{"compound": "non-crystalline Al2O3 carrying 7.2 OH per nm² of surface", "system": "surface O atom (bonded to H and Al, and to Al of the adsorbate; level with the adsorbate-free surface's top heavy atom) beside intact adsorbed Al(NMe2)3, coverage 0.90 per nm²", "method": "r2SCAN+rVV10", "remark": "one small patch, and a learned potential made the glass; the surface is metastable, as it has a lower form; at best metastable, as a reacted form is lower; a bond of the surface opens", "d_O-H [Å]": 0.96, "d_O-Al [Å]": 1.83, "surface–adsorbate O–Al bond length [Å]": 1.87}
{"compound": "one additional H atom incorporated in an amorphous Cu50Zr50 matrix", "system": "mean over cells, no tunneling", "method": "PBEsol + harmonic transition-state theory on rescaled r2SCAN geometries and vibrations", "remark": "the same calculation in r2SCAN missed its lab check on diffusion barriers; for H in metallic glasses such barriers are mostly above the measured ones; a learned potential made the glass; may be off by several orders of magnitude", "log₁₀[D(25 °C)/(m²/s)]": -15.7, "log₁₀[D(100 °C)/(m²/s)]": -13.8, "log₁₀[D(400 °C)/(m²/s)]": -10.5}
{"compound": "RP-structured Sr3Ti2O7", "system": "(001) film at +2% biaxial strain, space group Cmc21, the ideal Ruddlesden-Popper cell's axes a ≤ b", "method": "PBEsol", "remark": "not checked against measurements; functionals give different space groups", "unit cell parameter a [Å]": 3.964, "lattice constant b [Å]": 3.964, "c-axis lattice constant [Å]": 19.939, "cell volume divided by the number of formula units [Å^3]": 156.66, "average bond angle at the anions bridging octahedra [°]": 173.6}
{"compound": "tetragonal P4mm BaTiO3(001) ferroelectric capacitor with Cr(001) electrodes under short-circuit boundary conditions", "system": "16 cation planes thick, ending in TiO2 below and BaO above, bcc Cr strained to fit the film, single domain, polarized away from the top interface, reached by spontaneous reversal from the opposite polarity, planes counted from the interface that the polarization points away from", "method": "r2SCAN+rVV10", "remark": "not checked against measurements", "average cation charge from Bader analysis in cation layer 7 [e]": 1.56, "average cation charge from Bader analysis in cation layer 8 [e]": 2.28, "average cation charge from Bader analysis in cation layer 9 [e]": 1.56, "average cation charge from Bader analysis in cation layer 10 [e]": 2.28, "average cation charge from Bader analysis in cation layer 11 [e]": 1.56, "average cation charge from Bader analysis in cation layer 12 [e]": 2.28}
{"compound": "isolated Mo⁰–Ta⁰ atom pair", "system": "lowest electronic state found, relative to the separate atoms", "method": "scalar-relativistic r2SCAN", "remark": "not checked against measurements; lacks spin-orbit coupling, which matters here", "energy relative to the separated atoms at R = 1.1 Å [eV]": 125.1, "energy relative to the separated atoms at R = 1.2 Å [eV]": 73.66, "energy relative to the separated atoms at R = 1.3 Å [eV]": 42.17, "energy relative to the separated atoms at R = 1.4 Å [eV]": 22.80, "energy relative to the separated atoms at R = 1.5 Å [eV]": 11.05, "energy relative to the separated atoms at R = 1.6 Å [eV]": 4.189}
{"compound": "HfCp2Cl2 adsorbed on TiN(111), with a full layer of NH in the places of the next N", "system": "coverage 1.08 per nm², intact", "method": "r2SCAN+rVV10", "remark": "an idealized termination", "shortest N-H···Cl hydrogen bond length, from surface H to acceptor Cl [Å]": 2.57, "largest change in d(Hf–C) from the free to the adsorbed molecule [Å]": 0.042, "largest change in d(Hf–Cl) from the free to the adsorbed molecule [Å]": 0.023, "largest C-C bond length change upon adsorption [Å]": 0.012}
{"compound": "Si(001)-(2×1) with SB steps lacking rebonded edge atoms and H passivation away from the reaction site", "system": "reaction Ge2H6(g) → Ge2H5* + H* (dissociative adsorption) at two neighbouring atoms of a step's edge (bare Si and bare Si), 4.73 nm² cell", "method": "transition-state theory on HSE06-D3(BJ)//r2SCAN+rVV10", "remark": "r2SCAN+rVV10 missed its lab check on barriers; a barrierless path may exist; a spin crossing wasn't calculated", "log10 of the surface reaction rate constant in s⁻¹, starting from the adsorbed state, at 1000 °C": 12.1}
{"compound": "rocksalt MgO", "system": "O vacancy defect, charge +2, atom: Mg with 5 O at 1.95 to 2.07 Å, 2.3 Å from the defect", "method": "HSE06 ΔSCF on r2SCAN geometries", "remark": "such values missed their lab check, which had only other elements; the frozen core may make Mg's shifts 10 to 20% too large", "Mg 2p XPS chemical shift relative to the defect-free host [eV]": 1.04}
{"compound": "gas-phase dissociative electron attachment e⁻ + GeCl2(OiPr) → GeCl2⁻ + OiPr", "method": "r2SCAN-D4//ωB97X-D3(BJ)", "remark": "not checked against measurements", "thermochemical threshold Eth(0 K) [eV]": 0.29}
{"compound": "neutral loss of NH2 on electron ionization of gaseous NbO(NH2)3 (products: NbO(NH2)2⁺ + NH2 + 2 e⁻)", "method": "ωB97M-V//ωB97X-D3(BJ)", "remark": "not checked against measurements; a structure keeps a stray imaginary mode", "thermochemical threshold Eth(0 K) [eV]": 11.04}
{"compound": "Zr(NMe2)4 adsorbed on bare NiSi(010), in the setting Pnma, whose b is the shortest axis", "system": "coverage 0.44 per nm², intact", "method": "rev-vdW-DF2", "remark": "partly dissociated, with a bond stretched by over 18%; the thin slab distorts; the surface is metastable, as it has a lower form", "length of the shortest adsorbate-to-surface Zr-Ni bond [Å]": 2.94}
{"compound": "amorphous In-Zn mixed oxide with a molar In-to-Zn ratio of 1:3", "system": "O atom (neighbours Zn at 2.01 Å (which has 3 O), Zn at 2.07 Å (4 O), Zn at 2.15 Å (4 O), In at 2.16 Å (5 O); 1.75 Å from the defect) at an O vacancy holding one H (charge +1; as H on metal; the missing O was bonded to 1 In and 3 Zn; nearest metals Zn at 1.7 Å, In at 2.1 Å, Zn at 2.2 Å, Zn at 2.5 Å and Zn at 3.1 Å)", "method": "r2SCAN", "remark": "such values missed their lab check; a learned potential made the glass", "NQCC C_Q for ¹⁷O [MHz]": 3.09, "EFG tensor asymmetry": 0.65}
{"compound": "AlMe2(OiPr) adsorbed on fluorinated wurtzite ZnO(10-10), with 11.9 F per nm²", "system": "coverage 0.75 per nm², intact", "method": "r2SCAN+rVV10", "remark": "the surface is metastable, as it has a lower form; at best metastable, as a reacted form is lower in r2SCAN+rVV10; a bond of the surface opens", "sum of the net atomic Bader charges over the adsorbate [e]": 0.20, "vacuum level shift upon adsorption [eV]": -0.55}
{"compound": "HfCp(NMe2)3 adsorbed on hydroxylated monoclinic HfO2(-111), with 2.3 terminal OH and 2.3 bridging OH per nm²", "system": "coverage 0.76 per nm², intact", "method": "rev-vdW-DF2//r2SCAN+rVV10", "remark": "not checked against measurements", "adsorption energy E_ads (negative = exothermic) [eV]": -0.99}
{"compound": "Ni substituting for Si at the coincidence interface of Si-terminated NiSi2(111) with Ti-terminated TiN(111)", "system": "one antisite atom per 0.88 nm², matched at 7:12 surface cells, rotated by 10.9°, TiN strained by -2.8% and -2.8%", "method": "r2SCAN", "remark": "this method missed its lab check; an idealized interface, with no sites tried inside the TiN; the conductor would break within itself first", "work-of-separation change per antisite atom, Rice–Wang, NiSi2 fracture surface (embrittling if negative) [eV]": 0.10, "change in the work of separation per unit area, antisite atom on the NiSi2 fracture surface [J m⁻²]": 0.02}
{"compound": "the reaction SiBr3CH3* → SiBr2CH3* + Br* on Mo(110)", "method": "harmonic transition-state theory on r2SCAN+rVV10//rev-vdW-DF2", "remark": "the same calculation in rev-vdW-DF2 missed its lab check on barriers; further bonds break past the saddle", "log₁₀ of the forward rate constant kf (s⁻¹) at 200 °C": 12.4, "log₁₀ of the forward rate constant kf (s⁻¹) at 300 °C": 12.5, "log₁₀ of the forward rate constant kf (s⁻¹) at 400 °C": 12.5, "log10 of the reverse rate constant in s⁻¹ at 300 °C, per site at unit coverages": -0.1, "log10 of the reactive sticking probability at 300 °C": 0.0}